Simulation summary

At the r2SCAN meta-GGA level, Hg₈Se₃STe₄ [C2, No. 5] shows a formation energy referenced to the I4̄2d phases of Hg₂SeTe and Hg₂STe of 0.979 meV per atom.